Computed values

At the DFT (PBEsol) level, NbSiC2 [P63mc, hexagonal] (under 20 GPa pressure) shows a change in volume of -8.110 %.
At the DFT (PBE) level, Sr3CrN3 [P63/m, hexagonal] (under 10 GPa pressure) shows a change in volume of -12.56 %.
According to PBE+D3(BJ), MoReS2Se2 [P3m1] (at 4.5 GPa) has a change in volume of -6.166 %.
At the DFT (PBEsol) level, RuNiSi2 [P4/mmm, tetragonal] (under 3 GPa pressure) shows a change in volume of -1.225 %.
According to r²SCAN+D3(BJ), WHfS3Te [P3m1, trigonal] (under 2 GPa pressure) has a change in volume of -4.435 %.
At the rev-vdW-DF2 level, h-BN [P63/mmc] (at 4 GPa) shows a change in volume of -7.771 %.
According to r2SCAN meta-GGA, Au4SnSb [R3, rhombohedral] (under 2 GPa pressure) has a change in volume of -2.011 %.
According to DFT (PBEsol), NiCuIn [P3m1, trigonal] (under 15 GPa pressure) has a change in volume of -8.450 %.